r²SCAN gives C diffusion along the Σ9 (114)[11̄0] symmetric tilt grain boundary in bcc Mo (remark: this method missed its lab check) an activation energy including any defect formation (along [1-10]) of 1.65 eV, an activation energy including any defect formation (along [22-1]) of 3.46 eV, an activation energy in the easiest direction minus the bulk's of 0.33 eV and an activation energy in the easiest direction minus the bulk's, plus the segregation energy of -2.41 eV.
rev-vdW-DF2 predicts that an ordered monolayer of the amine C8H19N (R-NH2 → RNH2*, R = octyl) on Ta(110) (clean surface) (3.72 molecules/nm², 2 per cell) (remark: not checked against measurements) has a reaction energy per molecule (from the uncoated surface and the gas, negative if favourable) of -1.63 eV, a reaction energy per area (from the uncoated surface and the gas, negative if favourable) of -6.1 eV/nm² and a work function of the uncoated surface of 4.99 eV.
r²SCAN+rVV10 on r²SCAN geometries predicts that gold interstitial in amorphous InGaZnO₄ (net charge +3, Fermi energy at midgap, cell average over ground-state sites) (remark: not checked against measurements; a learned potential made the glass) has a solution energy (against bulk Au) of 1.28 eV and a solution energy (against a free Au atom) of -2.54 eV.
rev-vdW-DF2 predicts that NH₃ adsorbed on Rh(211) precovered with 1.7 hfac per nm² (1.78 nm² cell, hfac: hexafluoroacetylacetonate) (remark: the layer has a lower arrangement that the search missed; the search may have missed a lower arrangement of the layer) has a shortest bond from adsorbate N to surface Rh of 2.13 Å and a longest N-H bond length within the adsorbate of 1.03 Å.
GGA-PBEsol gives the band of the scissor of NH2 bonded to two Hf (2 modes per cell) at the reacting site after the step N-H* + HfCl4 → N-HfCl3* + HCl on aminated m-HfO₂(001) (bridging NH₂: 3.8 nm⁻², bridging OH: 3.8 nm⁻²) (1.1 nm² per periodic cell) (remark: not checked against measurements; the product may have lower forms) an infrared intensity (per cell, field normal to the surface) of 24 km/mol.
HISS predicts that a bismuth dopant on a boron site (Bi_B) in c-BAs (spin magnetic moments of 1 and 0 μB in charge states +1 and 0, respectively) (remark: such values missed their lab check) has a vertical emission energy if radiative (electron capture at charge +1) of 0.65 eV, a vertical photoionization energy (electron release from charge 0) of 1.05 eV, a vertical emission energy if radiative (hole capture at charge 0) of 1.10 eV and a vertical photoionization energy (hole release from charge +1) of 1.50 eV.
r²SCAN+rVV10 predicts that the reaction SiHCl3(g) → SiCl3* + H* (dissociative adsorption; SiCl3 goes to the Sn atom and H to the Ge atom) at neighbouring atoms of two dimers in one row (bare Ge and bare Sn) on clean Ge(001)-(2×1) (in-plane supercell area 2.56 nm²) has a length of the new Si-Sn bond in the product of 2.56 Å and a length of the new H-Ge bond in the product of 1.54 Å.
HSE06-D3(BJ)//r²SCAN+rVV10 gives the reaction F* + H* → HF(g) (recombinative desorption) at facing atoms of two dimer rows (Si-F and Ge-H) on otherwise clean silicon (001)-(2×1) surface (in-plane supercell area 2.36 nm²) (remark: not checked against measurements; a bare dimer is flat rather than buckled in some state; a state with two lone dangling bonds may have a lower, spin-polarized form) a reaction energy (to the separated products) of 2.23 eV.
r²SCAN predicts that an O vacancy with one H inside, in amorphous GaSnO (cation ratio Ga:Sn = 1:1) (site-averaged) (remark: a learned potential made the glass; not checked against measurements) has a lowest single-hop barrier (charge +1, from H on metal to a hydroxyl) of 1.13 eV.
r²SCAN molecular dynamics predicts that the recoil ejection of W from the surface of initially clean W(110) with 7.1 H atoms added per nm² (0 K, 0.85 nm² cell, one trajectory: W kicked outward along the normal with 11.34 eV, 10 W-W and 3 W-H bonds to the surface, 1.07 Å below the topmost atom) has a kinetic energy of the W along the normal (at 166.67 fs) of 1.19 eV, a kinetic energy of the W along the normal (at 216.58 fs) of 0.83 eV and a kinetic energy of the W along the normal (at 272.83 fs) of 0.67 eV.
GGA-PBEsol predicts that the band of the N-N stretch of NH2 bonded to N (one mode per cell) at the reacting site after the step N-MoF5* + N2H4 → N-MoF4(NHNH2)* + HF (earlier: MoF6 binds at N-H and loses F as HF; one surface proton had also moved) on β-Si₃N₄(0001) with 6.0 NH₂/nm² and 6.0 NH/nm² (1.5 nm² per periodic cell) (remark: not checked against measurements; the product may have lower forms) has an infrared intensity (per cell, field normal to the surface) of 15 km/mol.
r²SCAN on r²SCAN+rVV10 geometries gives La dopant on the Hf site at the 180° (010) domain wall in orthorhombic Pca2_1 HfO₂ (with the tetragonal pattern reversed and the polar layers in register, which is locally Pbca, at +1% biaxial strain across the polar axis, charge -1, defect at (0, 0, 0) of the non-polar parent's cell, one defect per 53 Å² of wall) (remark: not checked against measurements; uncorrected for its images' field, which can attract the wall) a binding energy to the wall (positive if they attract) of 0.094 eV and a size of its energy difference between the two domains of 0.000 eV.